DFT results

formula	symmetry	case	functional	N(E) within ~0.4 eV of E$_{F}$ [states/eV per atom]	G$_{VRH}$ [GPa]	VRH-averaged elastic modulus E [GPa]	ν$_{VRH}$	longitudinal wave velocity of the polycrystalline aggregate [km s⁻¹]	transverse elastic wave velocity in the polycrystal [km s⁻¹]	measured
ZrNbC2	P4/nmm	2 + 2 superlattice	DFT (PBEsol)	0.318	196.9	476.9	0.211	8.573	5.191	Zr0.5Nb0.5C (alloy, Fm-3m): Young's modulus 451 GPa (before irradiation)